Computed values

tetragonal Al2 Co1 Rh1 (P4/mmm, tetragonal), uniaxial [100] strain of +1.5%, laterally clamped / RPBE / DOS within ~0.2 eV of EF: 0.410 states/eV per atom / mean carrier speed at the Fermi energy: 3.562 10⁵ m/s / E_strain: 2.924 meV per atom / uniaxial stress (+ tensile, − compressive): 4.690 GPa
trigonal Mo1 S1 Ta1 Te3 (P3m1, trigonal), at the lattice parameters of MoVSTe3 / r2SCAN+rVV10 / DOS within ~0.2 eV of EF: 0.590 states/eV per atom
orthorhombic ordered Cd0.25Zn0.75 (Pmm2, orthorhombic) / revTPSS / DOS within ~0.2 eV of EF: 0.267 states/eV per atom / mean carrier speed at the Fermi energy: 11.09 10⁵ m/s
WMoSi4 (C2/m), -2% biaxial strain in the (001) plane / GGA-PBE / DOS within ~0.2 eV of EF: 0.088 states/eV per atom
cubic Ni3 Pt1 (Pm-3m, cubic), at the lattice parameters of MnNi3 / r²SCAN / DOS within ~0.2 eV of EF: 1.190 states/eV per atom / spin polarization ratio near the Fermi energy: -74.47 % / maximum spin magnetic moment on a single atom: 0.808 Bohr magnetons
Cd3SiO (Pm-3m) / r²SCAN (remark: doubtful) / DOS within ~0.2 eV of EF: 0.329 states/eV per atom
cubic As1 Ba1 Ni1 O6 Sr1 (F-43m, cubic) / WC (remark: doubtful) / DOS within ~0.2 eV of EF: 0.341 states/eV per atom
Mn6ZnGeC2 (P4/mmm), +0.5% uniaxial strain along [001] / DFT-LDA / DOS within ~0.2 eV of EF: 0.855 states/eV per atom / spin polarization ratio near the Fermi energy: -18.83 % / maximum spin magnetic moment on a single atom: 1.572 Bohr magnetons / E_strain: 0.351 meV per atom / uniaxial stress (+ tensile, − compressive): 2.282 GPa